Formula, Space group, Case, Functional, Remark, Result
CrNbZn4, "F-43m, cubic", -, PET-OMat-S (machine-learned potential), -, formation energy 0.03 eV/atom
NbPt, "Pm-3m, cubic", -, GAM, doubtful: the cell is unstable against strain in DFT, elastic constant C11 99.69 GPa; elastic constant C12 251.3 GPa; elastic constant C44 73.03 GPa
La2CuAu3Sb4, P-4m2, -, SCAN+rVV10, -, computed band gap 0.00 eV
MnFe3Ni12, "P4/mmm, tetragonal", keeping the MnPd3Ni12 lattice, r2SCAN+rVV10, -, net magnetic moment 1.38 μB/atom